First-principles data

PBEsol + Landauer transport gives oxygen at the (001) twist boundary (Σ5) of fcc rhodium (taking the place of rhodium atoms, 1.38 solute atoms per square nanometre) (remark: the same calculation in r2SCAN missed its lab check on pure metals' clean boundaries; the solute changed the boundary's structure; may not be converged) an excess specific resistance relative to the clean boundary of 0.038 fΩ m², a specific resistance (resistance × area) of 0.460 fΩ m², an average reflection probability R of 52.1 % and an area-normalized Landauer conductance of 1.133 ×10¹⁵ S/m².